Calculated properties

PdPt3Ag (C2/c) by DFT-PBEsol -> volume per atom 15.2 A^3/atom
IrMoO6Ru (No. 156), +1% biaxial (0001) strain at constant perpendicular cell length by DFT-PBEsol -> lowest ω_opt(Γ) (< 0 if imaginary) 144.1 cm-1
BeMgTe6Zn4 (No. 156) by DFT-PBEsol -> computed band gap 1.47 eV
ordered Ga0.25Al0.75As0.5P0.25Sb0.25 (No. 6) by hybrid DFT (HSE06) -> volume per atom 23.8 A^3/atom
AgNi2Ga (P4/mmm) by optB88-vdW (remark: without LO-TO splitting) -> maximum zone-center phonon frequency (no LO-TO splitting) 245 cm-1
AlCo2W (No. 123) by DFT (LDA) (remark: without LO-TO splitting) -> maximum zone-center phonon frequency (no LO-TO splitting) 368 cm-1
ruthenium monosilicide (RuSi) (No. 62), cell parameters taken from NiSi by v2-sregTM -> DOS near EF (about ±0.2 eV) 0.639 states/eV per atom
HK3Te (No. 221) by DFT-PBEsol -> volume per atom 29.6 A^3/atom
La2Ru2GeSi (P4mm), at 2 GPa by hybrid DFT (HSE06) -> lowest ω_opt(Γ) (< 0 if imaginary) 102.0 cm-1
ordered In0.375Ga0.625P0.25As0.75 (No. 160) by DFT (r2SCAN) -> direction-averaged hole mass mh (harmonic mean) 0.114 mₑ
Ag2AlSr (No. 160) by DFT (r2SCAN) -> D_calc 5.405 g/cm3, ⟨dNN⟩ 2.827 Å, unit-cell edge length a 4.580 Å, lattice constant c 16.76 Å, Al-site bond length averaged over the 10 nearest neighbours 3.015 Å
ordered In0.5Al0.5BSb2 (No. 25) by PET-OMat-S (machine-learned potential) -> volume per atom 25.3 A^3/atom